Simulation summary

C₆O₆N₃I₃ (space group No. 15) by r2SCAN+D4 → enthalpy of formation 0.13 eV/atom
YWB₄ (space group No. 55) by DFT-r2SCAN → enthalpy of formation -0.64 eV/atom